a-InGaZnO$_{4}$ model prepared by cooling at 270 K/ps, In atom (bonded to 6 O; 3.47 Å from the defect) at interstitial H (charge +1; as a hydroxyl; nearest metals Ga at 2.3 Å, Zn at 2.5 Å, Zn at 2.7 Å, In at 2.8 Å and In at 3.5 Å) | r²SCAN (remark: such values missed their lab check, which had only other elements; a learned potential made the glass; includes a lasting rearrangement of the glass) | quadrupole coupling C_Q of ¹¹⁵In 202 MHz | field-gradient asymmetry η 0.44
dried a-SiO$_{2}$ substrate with strained Si exposed at the surface and free OH at 1.4 groups/nm², full inhibitor layer of aniline (bound by aniline → C6H6N* + H*, opening a bond of the surface), lateral cell area 1.45 nm², 1.4 molecules per square nanometre | ωB97M-V//r²SCAN+rVV10 (remark: r2SCAN+rVV10 missed its lab check on layers' densities and losses; one more molecule would fit; one patch of a glass that a learned potential made; sensitive to the site; the slab has a lower form) | mean reaction energy per molecule -2.22 eV